DFT results

We ran r2SCAN meta-GGA on monoclinic (P21/c) ZrO2 with Se on 1.56% of the anion sites (stress-free, Zr32O63Se cell) (remark: not checked against measurements) and found that its smallest of the three pseudocubic lattice parameters is 5.163 Å, its intermediate axis length of the pseudocubic unit cell is 5.271 Å and its longest edge of the pseudocubic cell is 5.297 Å.
We ran r2SCAN meta-GGA on (Y,Ge):ZrO2, tetragonal P42/nmc, 6.25% Y plus 3.12% Ge cation-site substitution with compensating vacancies on 1.56% of O sites (stress-free, one quasi-random Zr29Y2GeO63 cell) (remark: not checked against measurements) and found that its smallest of the three pseudocubic lattice parameters is 5.110 Å, its intermediate axis length of the pseudocubic unit cell is 5.110 Å and its longest edge of the pseudocubic cell is 5.192 Å.
We ran DFT (PBEsol) on antipolar o-Hf0.5Zr0.5O2 (Pbca) with Si substituted at 6.25% of the cation sites (stress-free, one quasi-random Hf15Zr15Si2O64 cell) (remark: not checked against measurements) and found that its smallest of the three pseudocubic lattice parameters is 4.990 Å, its intermediate axis length of the pseudocubic unit cell is 5.055 Å and its longest edge of the pseudocubic cell is 5.193 Å.
We ran DFT-LDA on HfO2 in the monoclinic P21/c phase (clamped to the polar phase's (111) plane at -3% biaxial strain, in its own lowest orientation) (remark: not checked against measurements; the monoclinic phase is strongly distorted) and found that its smallest of the three pseudocubic lattice parameters is 4.963 Å, its intermediate axis length of the pseudocubic unit cell is 5.085 Å and its longest edge of the pseudocubic cell is 5.271 Å.
When zinc-doped Hf0.5Zr0.5O2, monoclinic P21/c polymorph, 3.12% cation-site substitution, 1.56% of O sites vacant as compensation (clamped to the polar phase's (111) plane at 0% biaxial strain, in its own lowest orientation, one quasi-random Zr16Hf15ZnO63 cell) is calculated with r2SCAN meta-GGA (remark: not checked against measurements; the monoclinic phase is strongly distorted), the smallest of the three pseudocubic lattice parameters is 5.081 Å, the intermediate axis length of the pseudocubic unit cell is 5.188 Å and the longest edge of the pseudocubic cell is 5.411 Å.
We ran r2SCAN meta-GGA on P21/c Hf0.5Zr0.5O2 co-doped with 6.25% La and 6.25% Al on the cation sublattice, charge-compensated by vacancies on 3.12% of O sites (stress-free, one quasi-random Hf14Zr14La2Al2O62 cell) (remark: not checked against measurements) and found that its smallest of the three pseudocubic lattice parameters is 5.137 Å, its intermediate axis length of the pseudocubic unit cell is 5.207 Å and its longest edge of the pseudocubic cell is 5.311 Å.
When t-Hf0.5Zr0.5O2:Gd (P42/nmc) with 6.25% Gd on the cation sublattice and 1.56% charge-compensating V_O on the O sublattice (stress-free, one quasi-random Hf15Zr15Gd2O63 cell) is calculated with r2SCAN+rVV10 (remark: not checked against measurements), the smallest of the three pseudocubic lattice parameters is 5.093 Å, the intermediate axis length of the pseudocubic unit cell is 5.102 Å and the longest edge of the pseudocubic cell is 5.174 Å.
When Y+Ta co-substituted ZrO2 with the tetragonal P42/nmc structure (cation-site fractions: 3.12% Y, 3.12% Ta) (stress-free, one quasi-random Zr30YTaO64 cell) is calculated with r2SCAN+rVV10 (remark: not checked against measurements), the smallest of the three pseudocubic lattice parameters is 5.084 Å, the intermediate axis length of the pseudocubic unit cell is 5.088 Å and the longest edge of the pseudocubic cell is 5.206 Å.